At the r2SCAN+rVV10 level, YPu2I6 in C2/m shows a magnetic moment at the Pu site of 5.48 Bohr magnetons.
At the r²SCAN level, YbNi4Au in F-43m shows a magnetic moment at the Yb site of 0.53 Bohr magnetons and a magnetic moment at the Ni site of 0.49 Bohr magnetons.
At the r²SCAN level, Fe4MgSc in F-43m shows a magnetic moment at the Sc site of -0.56 Bohr magnetons, a magnetic moment at the Mg site of -0.18 Bohr magnetons and a magnetic moment at the Fe site of 2.65 Bohr magnetons.
According to r²SCAN, RhZn2O4 in P4122 has a magnetic moment at the Rh site of 0.50 Bohr magnetons.
According to r2SCAN+U, VK2F6 in C2/m has a magnetic moment at the V site of 0.78 Bohr magnetons.
According to r²SCAN, CoMnYSi2 in I-4m2 has a magnetic moment at the Mn site of 2.99 Bohr magnetons, a magnetic moment at the Co site of 0.51 Bohr magnetons and a magnetic moment at the Si site of -0.06 Bohr magnetons.
According to r²SCAN, SnCe3 in Pm-3m has a magnetic moment at the Ce site of 1.38 Bohr magnetons and a magnetic moment at the Sn site of -0.11 Bohr magnetons.
At the r²SCAN level, Pu3Pa2CeN6 in C2/m shows a magnetic moment at the Ce site of -0.42 Bohr magnetons and a magnetic moment at the Pa site of 0.11 Bohr magnetons.